Computed values

DFT-HSE06 predicts that CuSbO3F [P-1] has a calculated minimum direct band gap of 2.84 eV and a calculated fundamental gap including spin–orbit effects of 2.74 eV.
DFT-HSE06 predicts that rhombohedral OsAg$_{2}$Br$_{6}$ [R$\bar{3}$] has a calculated minimum direct band gap of 1.17 eV.
DFT-r2SCAN gives tetragonal TiRb$_{2}$CsF$_{7}$ [P4/mbm] a calculated minimum direct band gap of 3.45 eV.
r²SCAN+U predicts that monoclinic TiNiBi$_{2}$O$_{6}$ [P2$_{1}$/c] has a calculated minimum direct band gap of 2.64 eV and a calculated fundamental gap including spin–orbit effects of 2.27 eV.
DFT-HSE06 predicts that monoclinic CaSr$_{3}$N$_{2}$Cl$_{2}$ [Cm] has a calculated minimum direct band gap of 3.02 eV and a calculated fundamental gap including spin–orbit effects of 3.01 eV.
DFT-r2SCAN predicts that CaY2BiO6 [R3] has a calculated minimum direct band gap of 0.63 eV and a calculated fundamental gap including spin–orbit effects of 0.60 eV.
DFT-HSE06 predicts that SrMgSbF [P4/nmm] has a calculated minimum direct band gap of 1.71 eV, a calculated fundamental gap including spin–orbit effects of 1.50 eV and a calculated direct band gap with SOC of 1.50 eV.
DFT-HSE06 gives triclinic C$_{18}$H$_{18}$O$_{4}$ [P$\bar{1}$] a calculated minimum direct band gap of 4.03 eV and a calculated fundamental gap including spin–orbit effects of 3.90 eV.
r²SCAN+U gives rhombohedral NiNa$_{4}$F$_{6}$ [R$\bar{3}$c] a calculated minimum direct band gap of 5.50 eV.
DFT-HSE06 predicts that orthorhombic CeCa$_{2}$O$_{4}$ [Pbam] has a calculated minimum direct band gap of 4.17 eV and a calculated fundamental gap including spin–orbit effects of 4.05 eV.
DFT-HSE06 predicts that monoclinic KUO$_{5}$P [C2/c] has a calculated minimum direct band gap of 3.55 eV.
DFT-HSE06 predicts that Na2MgAlF7 [Imma] has a calculated minimum direct band gap of 9.28 eV and a calculated fundamental gap including spin–orbit effects of 9.18 eV.